Simulation summary

| Formula | System | Method | Remark | ¹¹⁵In NQCC (C_Q) [MHz] |
|---|---|---|---|---|
| reduced-density amorphous InGaZnO4 (ρ = 5.24 g cm⁻³) | In atom (bonded to 5 O; to 6 O without the defect; 2.32 Å from the defect) at an O vacancy holding one H (charge +1; as H on metal; the missing O was bonded to 2 In and 1 Ga; nearest metals Ga at 1.8 Å, In at 2.3 Å, In at 2.4 Å, Ga at 3.3 Å and In at 3.4 Å) | LAK on r2SCAN geometries | such values missed their lab check, which had only other elements; a learned potential made the glass | -186 |